formula	symmetry	case	method	result	lab value
AuBi8Pd	C222	-	LAK	DOS near E_F (about ±0.2 eV) 0.545 states/eV per atom	-
Pb2Ir2O5	P4/mmm	-	DFT-PBE	DOS near E_F (about ±0.2 eV) 0.813 states/eV per atom; spin polarization near the Fermi level -6.96 %; highest spin moment of any atom 0.388 μB	-
GeSiTa6	Pm-3	-1% equibiaxial strain in (001)	DFT (LDA)	DOS near E_F (about ±0.2 eV) 1.057 states/eV per atom	-
Hf2SSe2Te	-	two-dimensional (2D) nanosheet	PBE+D3(BJ)	DOS near E_F (about ±0.2 eV) 0.197 states/eV per atom	-
Br2CuO2Sr2	I4/mmm	+2.25% [001] uniaxial strain	r2SCAN+D3(BJ)	DOS near E_F (about ±0.2 eV) 0.119 states/eV per atom; elastic strain energy 0.518 meV per atom; axial stress under uniaxial loading (tensile positive) 0.458 GPa	-
Li2VGaO4	P2/m	-	DFT-PBEsol	DOS near E_F (about ±0.2 eV) 0.350 states/eV per atom; spin polarization near the Fermi level 100 %; highest spin moment of any atom 1.801 μB	-
CdZn2PAs	P4mm	-	DFT (LDA)	DOS near E_F (about ±0.2 eV) 0.246 states/eV per atom	-
Al3Cu2Pt	P4/mmm	in the NiCu2Al3 lattice	DFT (LDA)	DOS near E_F (about ±0.2 eV) 0.252 states/eV per atom	-
Ge-I	-	-	DFT-PBEsol	DOS near E_F (about ±0.2 eV) 0.018 states/eV per atom; G_H 48.00 GPa; VRH-averaged elastic modulus E 116.4 GPa; second-order elastic constant C11 114.5 GPa; second-order elastic constant C12 43.81 GPa; second-order elastic constant C44 58.91 GPa	shear modulus = 52 GPa (diamond cubic, 300 K, square root of c44(c11-c12)/2 from single-crystal constants), Young's modulus = 138 GPa, C11 = 124 GPa (diamond, 298 K, ultrasound), C12 = 48.26 GPa, C44 = 66.66 GPa (single crystal, 298 K)
InBAs2	P-4m2	+4.5% biaxial strain in the (001) plane	DFT-r2SCAN	DOS near E_F (about ±0.2 eV) 0.019 states/eV per atom; elastic strain energy 32.44 meV per atom; mean in-plane stress (negative in compression) 5.315 GPa	-
TaC	F-43m	-	MS2	DOS near E_F (about ±0.2 eV) 0.346 states/eV per atom; average electron speed at the Fermi level 7.154 10⁵ m/s	-
CNTi2	R-3m	shear strain of +6.75% between the [0001] and [11-20] directions	WC	DOS near E_F (about ±0.2 eV) 0.329 states/eV per atom; average electron speed at the Fermi level 5.878 10⁵ m/s	-